Calculated properties

monoclinic HfO2(010) between Pt(111) electrodes, model's only Pt atom bonded to nine Pt and two Hf in the electrode in a stack by PBEsol on r2SCAN geometries (remark: atoms' shifts narrowly missed their lab check; one small model of the interface) -> initial-state Pt 4f CLS vs. the electrode-interior average -0.53 eV